Computed values

MgV₂P₂O₁₀ (C2/m), uniaxial strain ∥ [010]: +1%; r2SCAN; volume: 11.7 Å³/atom
PtNi₈CuSn₂ (P3m1); PET-OMat-S (machine-learned potential) (remark: without LO-TO splitting); highest zone-center phonon: 234 cm-1
HgCl₂ (Pnma), (100) in-plane biaxial strain of +4.5%, no out-of-plane cell relaxation; r²SCAN+D3(BJ); calculated band gap: 3.30 eV [experiment: unstrained HgCl2 (Pnma): band gap 4.4 eV]
Na₂HgSnSe₄ (I-42m); DD-r²SCANH; calculated band gap: 2.32 eV